Simulation summary

1. CuPtSb in Cmce, (001) surface plane, 12.9-Å-thick slab: HSE06 calculated Eg 0.00 eV
2. Ba2MgAs2 in Cmc21, (100) surface, 6.8 Å film: GGA-PBEsol calculated Eg 0.00 eV
3. Sc2ZrIn, (100) film, about 13 Å thick ({110} on the underlying tetragonal axes), with Li for the outermost Sc: r²SCAN calculated Eg 0.00 eV
4. Sc₂Se₃ in Fddd: HISS calculated Eg 1.87 eV [observed: band gap 2.13 eV]
5. MgScRhPd in F4̄3m, (110) surface plane, 11.2-Å-thick slab: GGA-PBEsol calculated Eg 0.00 eV
6. Sr₃As₂ in Immm: r²SCAN calculated Eg 0.39 eV
7. LaYO₄ in Cm, (010) surface plane, 5.9-Å-thick slab: HSE06 calculated Eg 3.63 eV
8. MnRhCoSi in F4̄3m, (110) surface plane, 4.1-Å-thick slab: PBEsol+DMFT calculated Eg 0.00 eV
9. MgZn₂S₂Te in Imm2, (100) surface plane, 8.0-Å-thick slab: r2SCAN+D4 calculated Eg 2.25 eV
10. MgBiS2Br, (100) film, about 13 Å thick (on the ordered crystal's own axes), with La for the outermost Bi: GW (G₀W₀@PBEsol) calculated Eg 3.00 eV
11. Ta₅VMo₄ in P4/mmm, (110) surface plane, 9.0-Å-thick slab: GGA-PBEsol calculated Eg 0.00 eV
12. Ag₆CdHg₂Sn₃S₆Se₆ in P1: HSE06 calculated Eg 0.75 eV
13. KZrSe₂F in P2₁/m, (010) surface plane, 7.7-Å-thick slab: HISS calculated Eg 3.24 eV
14. LaPdRh3Hg in R3m: LDA (VWN) calculated Eg 0.00 eV
15. ordered AlP₀.₄Sb₀.₆ in R3m: HSE03 calculated Eg 0.85 eV
16. ilmenite-type NaMnCl₃, (101̄1) surface plane, 21.6-Å-thick slab: r²SCAN calculated Eg 3.19 eV
17. Ta2NbAl2, (100) film, about 14 Å thick (on the ordered crystal's own axes), with In for the outermost Al: GGA-PBEsol calculated Eg 0.00 eV
18. ordered InAs₀.₂Sb₀.₈ in Imm2, (100) surface plane, 9.1-Å-thick slab: HISS calculated Eg 1.53 eV
19. NaAgIn₂Te₄ in I4̄2m: HISS calculated Eg 1.34 eV
20. SrYAuSe3 in P21/m: GGA-PBEsol calculated Eg 0.29 eV
21. B19 MoPt, (110) surface plane, 8.1-Å-thick slab: HSEsol calculated Eg 0.00 eV
22. ordered MoSi₀.₅Ge₁.₅ in Cm: HSE06 calculated Eg 0.00 eV
23. Cr₇NiMo₈B₈ in Cm: HISS calculated Eg 0.00 eV
24. InGa5Al4P6Sb4 in C2: N12-SX calculated Eg 1.47 eV